Simulation summary

[a mean-field microkinetic model on rev-vdW-DF2 (worse than guessing on published processes)] thermal ALD of iridium on Ir(111) with Ir(N,N'-dimethylacetamidinate)(CO)₂ followed by O₂, doses: 10 Pa for 2 s then 100 Pa for 10 s, with 5 s purges, Me-amd: N,N'-dimethylacetamidinate (remark: this model missed its lab check; the model has no sink for the precursor's carbon, so any that stays limits growth; no growth of Ir, with solid C favoured; that may be false, as this functional puts deposition too far uphill; not yet steady): net growth per cycle (GPC) of Ir at 100 °C = 0.10 atoms/nm²